r²SCAN+rVV10 gives Be-Zr co-doped wurtzite GaN with 25% Be and 25% Zr on the cation sites (zero stress, one Ga₂₄Be₁₂Zr₁₂N₄₈ SQS supercell, best unconstrained minimum-energy path found for switching 48 f.u.) a saddle-point volume per cation site of 22.98 Å^3, a transition-state c/a ratio of 1.559 and a computed band-gap energy (at the transition state) of 1.67 eV.